- hexagonal boron nitride, C$_{B}$-H$_{i}$ complex, at the measured lattice, charge +1, spin 1/2, about C3v symmetry, nucleus: B with 3 N at 1.43 to 1.47 Å, 2.9 Å from the atom with the most spin, mean of 6 alike: HSE (remark: this charge is never the stable one) ¹¹B quadrupolar coupling constant C$_Q$ 3.56 MHz, asymmetry parameter η 0.25, spin-up minus spin-down electron count in the atom's Voronoi cell -0.001 electrons, s-projected spin magnetization within the atom's PAW sphere -0.001 electrons, N$_p$↑ − N$_p$↓ in the atom's PAW sphere -0.005 electrons